DFT results

Crystal & Space group & System & Method & Remark & Result \\
\hline
holmium manganite & Pnma & (100)-oriented surface & band alignment (HSE06, as a correction to r2SCAN+rVV10) & 4f levels left out & limiting barrier from silicon by HSE06 0.16 eV; barrier for holes from silicon by HSE06 at the most stable face 0.16 eV; barrier for electrons from silicon by HSE06 at the most stable face 1.33 eV \\
hexagonal ErInO3 & - & (11-20)-oriented surface & band alignment (HSE06, as a correction to r2SCAN+rVV10) & 4f levels left out & limiting barrier from silicon by HSE06 1.18 eV; barrier for holes from silicon by HSE06 at the most stable face 1.18 eV; barrier for electrons from silicon by HSE06 at the most stable face 1.20 eV \\
Sr2Pr2NiCrO8 & Amm2 & (001)-oriented surface & band alignment (HSE06, as a correction to r2SCAN+rVV10) & the crystal distorts in a learned potential; 4f levels left out & limiting barrier from silicon by HSE06 -1.21 eV; barrier for holes from silicon by HSE06 at the most stable face -1.21 eV; barrier for electrons from silicon by HSE06 at the most stable face 1.84 eV \\
Ho6OsO12 & R-3 & (0001) surface & band alignment (HSE06, as a correction to r2SCAN+rVV10) & 4f levels left out & limiting barrier from silicon by HSE06 -0.10 eV; barrier for holes from silicon by HSE06 at the most stable face 0.31 eV; barrier for electrons from silicon by HSE06 at the most stable face -0.10 eV \\
tetragonal perovskite sodium tantalate & - & (100)-oriented surface & band alignment (HSE06, as a correction to r2SCAN+rVV10) & about 0.3 eV more on a face of like energy; a learned potential puts a cut that couldn't be used 0.14 J/m² lower & limiting barrier from silicon by HSE06 0.43 eV; barrier for electrons from silicon by HSE06 at the most stable face 0.43 eV \\